Holes in HgGa4As4Se (R3m) was studied in r2SCAN + SOC (remark: The undoped crystal's own electrons and holes change the coefficient by 10 μV/K or more up to 10¹⁸ per cm³ at 600 K and up to 10¹⁹ at 900 K, and the second set's often at heavier doping and lower temperature too. Those values, of which some even have their sign reversed, hang on the gap, and on giving electrons and holes the same relaxation time. r2SCAN usually makes a gap too narrow. HSE06 gives these bands a gap of 0.90 eV), where its highest power factor normalised by the relaxation time at 600 K with a Seebeck coefficient of magnitude no less than 100 microvolts per K equals 11 ×10¹⁰ W/(m K² s). Within r2SCAN + SOC, electron transport in ordered Sn₀.₅Ge₀.₅Te (Pnma) (remark: The undoped crystal's own electrons and holes change the coefficient by 10 μV/K or more up to 10¹⁸ per cm³ at 300 K, up to 10¹⁹ at 600 K and up to 10²⁰ at 900 K, and the second set's often at heavier doping and lower temperature too. Those values hang on the gap, and on giving electrons and holes the same relaxation time. r2SCAN usually makes a gap too narrow. HSE06 gives these bands a gap of 0.47 eV) is found to have a highest power factor normalised by the relaxation time at 300 K of 7.6 ×10¹⁰ W/(m K² s), a highest power factor normalised by the relaxation time at 600 K of 26 ×10¹⁰ W/(m K² s) and a highest power factor normalised by the relaxation time at 900 K of 49 ×10¹⁰ W/(m K² s). Within HSE06, hole carriers in SrGeO₃ (P1̄) (remark: The holes are so heavy that they may hop rather than move in bands, which the calculation assumes) is found to have a highest power factor normalised by the relaxation time at 600 K of 6.5 ×10¹⁰ W/(m K² s) and a highest power factor normalised by the relaxation time at 900 K of 6.2 ×10¹⁰ W/(m K² s). Within r2SCAN + SOC, hole carriers in YInSeS (P6̄m2) (remark: The undoped crystal's own electrons and holes change the coefficient by 10 μV/K or more up to 10¹⁸ per cm³ at 900 K, and the second set's often at heavier doping and lower temperature too. Those values hang on the gap, and on giving electrons and holes the same relaxation time. r2SCAN usually makes a gap too narrow. HSE06 gives these bands a gap of 1.16 eV) is found to have a highest power factor normalised by the relaxation time at 900 K of 11 ×10¹⁰ W/(m K² s). Hole carriers in Sc₂In₄O₉ (P3̄c1) was studied in r2SCAN + SOC, where its highest power factor normalised by the relaxation time at 300 K equals 12 ×10¹⁰ W/(m K² s), its highest power factor normalised by the relaxation time at 600 K equals 21 ×10¹⁰ W/(m K² s) and its highest power factor normalised by the relaxation time at 900 K equals 23 ×10¹⁰ W/(m K² s). Within r2SCAN + SOC, hole carriers in SrZnSb₂ (Pnma) (remark: The undoped crystal's own electrons and holes change the coefficient by 10 μV/K or more up to 10²⁰ per cm³ at 300 K, up to 10²⁰ at 600 K and up to 10²¹ at 900 K, and the second set's often at heavier doping and lower temperature too. Those values, of which some even have their sign reversed, hang on the overlap, and on giving electrons and holes the same relaxation time. r2SCAN can close a real gap) is found to have a highest power factor normalised by the relaxation time at 600 K with a Seebeck coefficient of magnitude no less than 100 microvolts per K of 26 ×10¹⁰ W/(m K² s). Within HSE06 + SOC, electrons in hexagonal GeSb4Te7 (P-3m1) is found to have a highest power factor normalised by the relaxation time at 300 K of 12 ×10¹⁰ W/(m K² s). Within HSE06 + SOC, hole carriers in SrLu₂O₄ (Cmcm) is found to have a highest power factor normalised by the relaxation time at 300 K of 11 ×10¹⁰ W/(m K² s), a highest power factor normalised by the relaxation time at 600 K of 24 ×10¹⁰ W/(m K² s) and a highest power factor normalised by the relaxation time at 900 K of 34 ×10¹⁰ W/(m K² s). Hole carriers in Rb₂PtI₆ (Fm3̄m) was studied in HSE06 + SOC, where its highest power factor normalised by the relaxation time at 300 K equals 16 ×10¹⁰ W/(m K² s), its highest power factor normalised by the relaxation time at 600 K equals 41 ×10¹⁰ W/(m K² s) and its highest power factor normalised by the relaxation time at 900 K equals 56 ×10¹⁰ W/(m K² s). Electron transport in Sr₂BN₂F (Pnma) was studied in r2SCAN + SOC, where its highest power factor normalised by the relaxation time at 900 K with a Seebeck coefficient of magnitude no less than 100 microvolts per K equals 28 ×10¹⁰ W/(m K² s). Within r2SCAN + SOC, electrons in Zn2Al2S5 (P21) is found to have a highest power factor normalised by the relaxation time at 300 K of 18 ×10¹⁰ W/(m K² s), a highest power factor normalised by the relaxation time at 600 K of 40 ×10¹⁰ W/(m K² s) and a highest power factor normalised by the relaxation time at 900 K of 54 ×10¹⁰ W/(m K² s). Within r2SCAN + SOC, hole carriers in rhombohedral Sb₂Se₃ (R3̄m) (remark: The undoped crystal's own electrons and holes change the coefficient by 10 μV/K or more up to 10¹⁸ per cm³ at 300 K, up to 10¹⁹ at 600 K and up to 10²⁰ at 900 K, and the second set's often at heavier doping and lower temperature too. Those values hang on the gap, and on giving electrons and holes the same relaxation time. r2SCAN usually makes a gap too narrow. HSE06 gives these bands a gap of 0.19 eV) is found to have a highest power factor normalised by the relaxation time at 300 K with a Seebeck coefficient of magnitude no less than 100 microvolts per K of 23 ×10¹⁰ W/(m K² s). Holes in Sr3SnSe4 (P4/mmm) was studied in HSE06 + SOC, where its highest power factor normalised by the relaxation time at 900 K with a Seebeck coefficient of magnitude no less than 100 microvolts per K equals 23 ×10¹⁰ W/(m K² s). Holes in TaPtS5 (Cmcm) was studied in r2SCAN + SOC (remark: The undoped crystal's own electrons and holes change the coefficient by 10 μV/K or more up to 10²⁰ per cm³ at 300 K, up to 10²¹ at 600 K and up to 10²¹ at 900 K, and the second set's often at heavier doping and lower temperature too. Those values hang on the overlap, and on giving electrons and holes the same relaxation time. r2SCAN can close a real gap. HSE06 gives these bands no gap), where its highest power factor normalised by the relaxation time at 300 K equals 0.73 ×10¹⁰ W/(m K² s). Electrons in Sr6TiO8 (Fm-3m) was studied in HSE06 + SOC, where its highest power factor normalised by the relaxation time at 300 K equals 12 ×10¹⁰ W/(m K² s), its highest power factor normalised by the relaxation time at 600 K equals 32 ×10¹⁰ W/(m K² s) and its highest power factor normalised by the relaxation time at 900 K equals 45 ×10¹⁰ W/(m K² s). Hole carriers in inverse spinel MgGa₂O₄ (Imma) was studied in HSE06 + SOC, where its highest power factor normalised by the relaxation time at 300 K equals 21 ×10¹⁰ W/(m K² s), its highest power factor normalised by the relaxation time at 600 K equals 47 ×10¹⁰ W/(m K² s) and its highest power factor normalised by the relaxation time at 900 K equals 61 ×10¹⁰ W/(m K² s). Electrons in WSe2 (P63mc) was studied in HSE06 + SOC, where its highest power factor normalised by the relaxation time at 300 K equals 14 ×10¹⁰ W/(m K² s), its highest power factor normalised by the relaxation time at 600 K equals 50 ×10¹⁰ W/(m K² s) and its highest power factor normalised by the relaxation time at 900 K equals 86 ×10¹⁰ W/(m K² s). Hole carriers in WMoSe₃S (P6̄m2) was studied in HSE06 + SOC, where its highest power factor normalised by the relaxation time at 300 K equals 3.1 ×10¹⁰ W/(m K² s), its highest power factor normalised by the relaxation time at 600 K equals 11 ×10¹⁰ W/(m K² s) and its highest power factor normalised by the relaxation time at 900 K equals 23 ×10¹⁰ W/(m K² s). Electron transport in CsOH (Pnma) was studied in HSE06 + SOC, where its highest power factor normalised by the relaxation time at 300 K with a Seebeck coefficient of magnitude no less than 100 microvolts per K equals 2.6 ×10¹⁰ W/(m K² s) and its highest power factor normalised by the relaxation time at 600 K with a Seebeck coefficient of magnitude no less than 100 microvolts per K equals 19 ×10¹⁰ W/(m K² s). Hole carriers in ZnS (P3m1) was studied in HSE06 + SOC, where its highest power factor normalised by the relaxation time at 300 K with a Seebeck coefficient of magnitude no less than 100 microvolts per K equals 10 ×10¹⁰ W/(m K² s). Electrons in Hf3Ir5B2 (P4/mbm) was studied in r2SCAN + SOC (remark: The undoped crystal's own electrons and holes change the coefficient by 10 μV/K or more up to 10²¹ per cm³ at 300 K, up to 10²¹ at 600 K and up to 10²¹ at 900 K, and the second set's often at heavier doping and lower temperature too. Those values hang on the overlap, and on giving electrons and holes the same relaxation time. r2SCAN can close a real gap. HSE06 gives these bands no gap), where its highest power factor normalised by the relaxation time at 600 K equals 0.20 ×10¹⁰ W/(m K² s) and its highest power factor normalised by the relaxation time at 900 K equals 0.75 ×10¹⁰ W/(m K² s). Electron transport in Sb₂Se₂S (R3̄m) was studied in r2SCAN + SOC (remark: The undoped crystal's own electrons and holes change the coefficient by 10 μV/K or more up to 10¹⁸ per cm³ at 300 K, up to 10¹⁹ at 600 K and up to 10¹⁹ at 900 K, and the second set's often at heavier doping and lower temperature too. Those values, of which some even have their sign reversed, hang on the gap, and on giving electrons and holes the same relaxation time. r2SCAN usually makes a gap too narrow. HSE06 gives these bands a gap of 0.18 eV), where its highest power factor normalised by the relaxation time at 600 K equals 9.0 ×10¹⁰ W/(m K² s) and its highest power factor normalised by the relaxation time at 900 K equals 26 ×10¹⁰ W/(m K² s). Electrons in Bi3InTe6 (R3m) was studied in r2SCAN + SOC (remark: The undoped crystal's own electrons and holes change the coefficient by 10 μV/K or more up to 10¹⁹ per cm³ at 300 K, up to 10¹⁹ at 600 K and up to 10²⁰ at 900 K, and the second set's often at heavier doping and lower temperature too. Those values hang on the gap, and on giving electrons and holes the same relaxation time. r2SCAN usually makes a gap too narrow. HSE06 gives these bands a gap of 0.03 eV), where its highest power factor normalised by the relaxation time at 300 K equals 5.8 ×10¹⁰ W/(m K² s), its highest power factor normalised by the relaxation time at 600 K equals 17 ×10¹⁰ W/(m K² s) and its highest power factor normalised by the relaxation time at 900 K equals 27 ×10¹⁰ W/(m K² s). Within HSE06 + SOC, electron transport in ordered Cd₀.₂Zn₀.₈S (P3m1) is found to have a highest power factor normalised by the relaxation time at 300 K of 1.6 ×10¹⁰ W/(m K² s), a highest power factor normalised by the relaxation time at 600 K of 3.3 ×10¹⁰ W/(m K² s) and a highest power factor normalised by the relaxation time at 900 K of 4.8 ×10¹⁰ W/(m K² s).